Simulation summary

amorphous InGaZnO4, O atom (bonded to 1 In, 1 Ga and 2 Zn; 3.78 Å from the defect) at an O vacancy (charge +2; the missing O was bonded to 1 In, 1 Ga and 2 Zn; nearest metals Ga at 2.0 Å, Zn at 2.1 Å, Zn at 2.2 Å, In at 2.4 Å and Ga at 3.5 Å) | LAK on r2SCAN geometries (remark: such values missed their lab check; a learned potential made the glass; the sign means little, as η is near 1) | ¹⁷O NMR quadrupolar coupling parameter C_Q -2.24 MHz
amorphous phase of In-Ga-Zn-O with 1:3:2 cation stoichiometry, O atom (bonded to 2 Ga and 1 Zn; 2.85 Å from the defect) at interstitial H (charge +1; as a hydroxyl; nearest metals Ga at 2.3 Å, Zn at 2.4 Å, Ga at 3.3 Å, Zn at 3.3 Å and Zn at 3.4 Å) | HSE06 on r2SCAN geometries (remark: such values missed their lab check; a learned potential made the glass) | ¹⁷O NMR quadrupolar coupling parameter C_Q 6.43 MHz
amorphous phase of In-Ga-Zn-O with 3:2:1 cation stoichiometry, O atom (of a hydroxyl; neighbours Ga at 2.02 Å (which has 5 O), Zn at 2.19 Å (5 O), In at 2.34 Å (4 O); H at 0.973 Å; 0.97 Å from the defect) at interstitial H (charge -1; as a hydroxyl; nearest metals Zn at 2.6 Å, Ga at 2.6 Å, In at 2.8 Å, Ga at 2.9 Å and Zn at 3.3 Å) | r²SCAN (remark: such values missed their lab check; a learned potential made the glass; metals trap two of the electrons, and in HSE06 such forms are almost never as stable as charge +1; includes a lasting rearrangement of the glass) | ¹⁷O NMR quadrupolar coupling parameter C_Q -6.20 MHz | quadrupolar asymmetry 0.15
indium gallium oxide (amorphous, 2 In per 1 Ga), O atom (bonded to 2 In and 1 Ga; 3.39 Å from the defect) at an O vacancy holding one H (charge +1; as H on metal; the missing O was bonded to 1 In and 2 Ga; nearest metals Ga at 2.1 Å, Ga at 2.5 Å, In at 3.1 Å, Ga at 3.2 Å and Ga at 3.6 Å) | r²SCAN (remark: such values missed their lab check; a learned potential made the glass) | ¹⁷O NMR quadrupolar coupling parameter C_Q 5.40 MHz | quadrupolar asymmetry 0.52
amorphous In2O3, O atom (bonded to 4 In at 2.14 to 2.23 Å) (the higher in coupling of 2 such), defect-free, quenched sample 3 | r2SCAN with semicore states (remark: such values missed their lab check; a learned potential made the glass; the sign means little, as η is near 1) | ¹⁷O NMR quadrupolar coupling parameter C_Q 1.59 MHz
amorphous phase of In-Ga-Zn-O with 10:1:1 cation stoichiometry, O atom (bonded to 2 In and 1 Ga; 3.22 Å from the defect) at interstitial H (charge +1; as a hydroxyl; nearest metals In at 2.5 Å, In at 2.7 Å, Zn at 2.7 Å, In at 2.9 Å and In at 3.1 Å) | LAK on r2SCAN geometries (remark: such values missed their lab check; a learned potential made the glass) | ¹⁷O NMR quadrupolar coupling parameter C_Q 4.17 MHz
amorphous In-Ga-Zn oxide (In:Ga:Zn = 1:3:6), O atom (bonded to 1 Ga and 2 Zn; 1.92 Å from the defect) at interstitial H (charge -1; as a hydroxyl; nearest metals Zn at 2.4 Å, Zn at 2.5 Å, Ga at 2.8 Å, Ga at 2.9 Å and Zn at 2.9 Å) | r²SCAN (remark: such values missed their lab check; a learned potential made the glass; it may ionize in a larger cell; metals trap two of the electrons, and in HSE06 such forms are almost never as stable as charge +1) | ¹⁷O NMR quadrupolar coupling parameter C_Q 3.82 MHz | quadrupolar asymmetry 0.80
amorphous phase of In-Ga-Zn-O with 1:1:4 cation stoichiometry, O atom (bonded to 2 Ga and 1 Zn at 1.85 to 2.01 Å), pristine, quenched model 1 | LAK on r2SCAN geometries (remark: such values missed their lab check; a learned potential made the glass) | ¹⁷O NMR quadrupolar coupling parameter C_Q 4.00 MHz
amorphous In-Ga-Zn oxide (In:Ga:Zn = 4:1:1), O atom (bonded to 3 In and 1 Ga; 3.92 Å from the defect) at interstitial H (charge -1; as a hydroxyl; nearest metals In at 2.5 Å, Zn at 2.6 Å, In at 2.7 Å, In at 2.7 Å and In at 3.0 Å) | r²SCAN (remark: such values missed their lab check; a learned potential made the glass; it may ionize in a larger cell; metals trap two of the electrons, and in HSE06 such forms are almost never as stable as charge +1; the sign means little, as η is near 1) | ¹⁷O NMR quadrupolar coupling parameter C_Q -1.28 MHz | quadrupolar asymmetry 0.95
amorphous phase of In-Ga-Zn-O with 2:2:1 cation stoichiometry, O atom (bonded to 1 In, 2 Ga and 1 Zn; 3.81 Å from the defect) at interstitial H (charge +1; as a hydroxyl; nearest metals Ga at 2.5 Å, Ga at 2.5 Å, In at 2.6 Å, Ga at 2.7 Å and In at 3.1 Å) | LAK on r2SCAN geometries (remark: such values missed their lab check; a learned potential made the glass) | ¹⁷O NMR quadrupolar coupling parameter C_Q 3.38 MHz
glassy Ga2O3, O atom (bonded to 3 Ga; 2.74 Å from the defect) at an O vacancy holding one H (charge -1; as H on metal; the missing O was bonded to 4 Ga; nearest metals Ga at 1.2 Å, Ga at 1.5 Å, Ga at 3.2 Å, Ga at 3.4 Å and Ga at 3.4 Å) | HSE06 on r2SCAN geometries (remark: such values missed their lab check; a learned potential made the glass; metals trap two of the electrons, and in HSE06 such forms are almost never as stable as charge +1) | ¹⁷O NMR quadrupolar coupling parameter C_Q 5.67 MHz
amorphous In-Zn oxide (In:Zn = 1:3), O atom (bonded to 1 In and 3 Zn; 3.27 Å from the defect) at an O vacancy (charge 0; the missing O was bonded to 2 In and 2 Zn; nearest metals Zn at 1.6 Å, In at 2.0 Å, Zn at 2.2 Å, In at 2.6 Å and Zn at 2.7 Å) | HSE06 on r2SCAN geometries (remark: such values missed their lab check; a learned potential made the glass; it may ionize in a larger cell; the sign means little, as η is near 1) | ¹⁷O NMR quadrupolar coupling parameter C_Q -2.39 MHz
indium zinc oxide (amorphous, 1 In per 1 Zn), O atom (bonded to 3 In and 1 Zn; 3.15 Å from the defect) at an O vacancy (charge 0; the missing O was bonded to 3 In and 1 Zn; nearest metals Zn at 1.8 Å, In at 2.0 Å, In at 2.5 Å, In at 2.7 Å and Zn at 2.8 Å) | HSE06 on r2SCAN geometries (remark: such values missed their lab check; a learned potential made the glass) | ¹⁷O NMR quadrupolar coupling parameter C_Q -2.84 MHz
gallium zinc oxide (amorphous, 1 Ga per 1 Zn), O atom (bonded to 3 Ga; 2.94 Å from the defect) at an O vacancy (charge 0; the missing O was bonded to 2 Ga and 1 Zn; nearest metals Ga at 1.4 Å, Zn at 1.8 Å, Ga at 2.1 Å, Ga at 3.3 Å and Zn at 3.3 Å) | HSE06 on r2SCAN geometries (remark: such values missed their lab check; a learned potential made the glass) | ¹⁷O NMR quadrupolar coupling parameter C_Q 6.07 MHz
amorphous phase of In-Ga-Zn-O with 1:2:1 cation stoichiometry, O atom (bonded to 1 In, 2 Ga and 1 Zn; 3.96 Å from the defect) at interstitial H (charge -1; as a hydroxyl; nearest metals Ga at 2.4 Å, Zn at 2.5 Å, Zn at 2.5 Å, In at 2.6 Å and Ga at 2.8 Å) | HSE06 on r2SCAN geometries (remark: such values missed their lab check; a learned potential made the glass; metals trap two of the electrons, and in HSE06 such forms are almost never as stable as charge +1) | ¹⁷O NMR quadrupolar coupling parameter C_Q -2.28 MHz
amorphous phase of In-Ga-Zn-O with 2:1:1 cation stoichiometry, O atom (bonded to 3 In and 1 Ga; 2.78 Å from the defect) at an O vacancy (charge +2; the missing O was bonded to 2 In and 2 Zn; nearest metals Zn at 2.2 Å, Zn at 2.4 Å, In at 2.5 Å, In at 2.7 Å and Ga at 2.9 Å) | HSE06 on r2SCAN geometries (remark: such values missed their lab check; a learned potential made the glass; includes a lasting rearrangement of the glass) | ¹⁷O NMR quadrupolar coupling parameter C_Q 2.70 MHz
amorphous phase of In-Ga-Zn-O with 1:1:2 cation stoichiometry, O atom (bonded to 2 Ga and 1 Zn at 1.84 to 2.00 Å) (the lower in coupling of 2 such), pristine, quenched model 5 | r²SCAN (remark: such values missed their lab check; a learned potential made the glass) | ¹⁷O NMR quadrupolar coupling parameter C_Q 5.29 MHz | quadrupolar asymmetry 0.38
amorphous phase of In-Ga-Zn-O with 3:1:1 cation stoichiometry, O atom (bonded to 2 In and 1 Ga at 1.87 to 2.41 Å), pristine, quenched model 3 | r2SCAN with semicore states (remark: such values missed their lab check; a learned potential made the glass) | ¹⁷O NMR quadrupolar coupling parameter C_Q 4.02 MHz
indium gallium oxide (amorphous, 1 In per 2 Ga), O atom (bonded to 2 In and 2 Ga; 3.50 Å from the defect) at interstitial H (charge -1; as H on metal; nearest metals Ga at 1.5 Å, In at 3.0 Å, In at 3.0 Å, Ga at 3.1 Å and Ga at 3.2 Å) | LAK on r2SCAN geometries (remark: such values missed their lab check; a learned potential made the glass; usually not the lowest form at this charge) | ¹⁷O NMR quadrupolar coupling parameter C_Q -2.95 MHz
amorphous phase of In-Ga-Zn-O with 4:2:3 cation stoichiometry, O atom (bonded to 2 In and 1 Ga; 3.14 Å from the defect) at an O vacancy (charge 0; the missing O was bonded to 3 In and 1 Zn; nearest metals In at 1.7 Å, In at 2.1 Å, Zn at 2.4 Å, In at 2.7 Å and Zn at 3.1 Å) | LAK on r2SCAN geometries (remark: such values missed their lab check; a learned potential made the glass; it may ionize in a larger cell) | ¹⁷O NMR quadrupolar coupling parameter C_Q 3.87 MHz
indium zinc oxide (amorphous, 1 In per 2 Zn), O atom (bonded to 1 In and 3 Zn; 3.69 Å from the defect) at interstitial H (charge +1; as a hydroxyl; nearest metals Zn at 2.4 Å, Zn at 2.6 Å, Zn at 2.6 Å, Zn at 2.6 Å and Zn at 2.7 Å) | r²SCAN (remark: such values missed their lab check; a learned potential made the glass; the structure isn't a minimum in HSE06) | ¹⁷O NMR quadrupolar coupling parameter C_Q 1.86 MHz | quadrupolar asymmetry 0.72